Crystal, Symmetry, System, Theory, Remark, Result
β-Si3N4, P63/m, "Re on Si's site, net spin 2 μB at charge +1 and 1 μB at charge 0", r2SCAN meta-GGA, such values missed their lab check, "relaxation energy in charge state +1, from the equilibrium geometry of charge state 0 0.61 eV; Huang-Rhys parameter for charge state +1, from the relaxed geometry of charge state 0 14; effective phonon energy at charge +1, +1/0 configuration coordinate 33 meV; relaxation energy in charge state 0, from the equilibrium geometry of charge state +1 0.60 eV; Huang-Rhys parameter for charge state 0, from the relaxed geometry of charge state +1 13; effective phonon energy at charge 0, +1/0 configuration coordinate 33 meV"
4H-silicon carbide, -, "point defect Pt_i, total magnetic moment 1 μB for q = +1 and 0 μB for q = 0", r2SCAN meta-GGA, such values missed their lab check, "relaxation energy in charge state +1, from the equilibrium geometry of charge state 0 0.37 eV; Huang-Rhys parameter for charge state +1, from the relaxed geometry of charge state 0 11; effective phonon energy at charge +1, +1/0 configuration coordinate 27 meV; relaxation energy in charge state 0, from the equilibrium geometry of charge state +1 0.56 eV; Huang-Rhys parameter for charge state 0, from the relaxed geometry of charge state +1 12; effective phonon energy at charge 0, +1/0 configuration coordinate 41 meV"
α-aluminium oxide, -, "point defect Va_Al, total magnetic moment 2 μB for q = +1 and 3 μB for q = 0, metastable configuration at q = 0", r2SCAN meta-GGA, the spin is unsure; a lower electronic state was found; one charge would lose its carrier to a band; such values missed their lab check, "relaxation energy in charge state 0, from the equilibrium geometry of charge state +1 4.31 eV"
wurtzite gallium(III) nitride, "P6_3mc, no. 186", "(B_Ga + Va_Ga) complex, total magnetic moment 3 μB for q = 0 and 2 μB for q = -1, metastable configuration at q = -1", DD-r²SCAN, the spin is unsure; such values missed their lab check, "relaxation energy in charge state 0, from the equilibrium geometry of charge state -1 0.54 eV; Huang-Rhys parameter for charge state 0, from the relaxed geometry of charge state -1 13; effective phonon energy at charge 0, 0/-1 configuration coordinate 35 meV; relaxation energy in charge state -1, from the equilibrium geometry of charge state 0 0.57 eV; Huang-Rhys parameter for charge state -1, from the relaxed geometry of charge state 0 13; effective phonon energy at charge -1, 0/-1 configuration coordinate 38 meV"